Computed values

| Formula | Symmetry | Theory | Net magnetic moment [μB/atom] |
|---|---|---|---|
| Be2SiS2Cl4 | Ibam, No. 72 | r²SCAN | 0.00 |